Calculated properties

Formula & System & Functional & Remark & Result \\
\hline
a-In-Ga-O (cation ratio In:Ga = 1:1) & In atom (neighbours O at 2.00, 2.04, 2.23 and 2.39 Å; H at 1.81 Å; nearest metal Ga at 3.26 Å; 1.63 Å from the defect) at an O vacancy holding one H (charge -1; as H on metal; the missing O was bonded to 3 In; nearest metals In at 1.6 Å, In at 2.1 Å, Ga at 3.1 Å, In at 3.5 Å and In at 3.6 Å) & r²SCAN & such values missed their lab check, which had only other elements; a learned potential made the glass; it may ionize in a larger cell; metals trap two of the electrons, and in HSE06 such forms are almost never as stable as charge +1 & quadrupole coupling C_Q of ¹¹⁵In 340 MHz; field-gradient asymmetry η 0.71 \\
low-density a-InGaZnO₄ model with ρ = 5.24 g·cm⁻³ & metal with a share of the trapped electrons at interstitial H (charge -1; with two electrons trapped on metals) & r2SCAN ΔSCF & not checked against measurements; a learned potential made the glass; without the cell's charged background, about 0.2 eV higher per unit of positive charge; some sites may ionize in a larger cell; most sites include a lasting rearrangement of the glass; most sites are probably less stable than at charge +1 & core-level Zn 2p binding-energy shift (relative to its element's mean in the defect-free film, mean over 4 sites where that is Zn) 0.12 eV; core-level Zn 2p binding-energy shift (relative to its element's mean in the defect-free film, lowest of 4 sites where that is Zn) -0.19 eV; core-level Zn 2p binding-energy shift (relative to its element's mean in the defect-free film, highest of 4 sites where that is Zn) 0.64 eV \\